When tetragonal LiMgNi$_4$Ge$_2$ (P4/mmm, no. 123) is calculated with r2SCAN, the ΔH$_f$ is -0.27 eV atom⁻¹.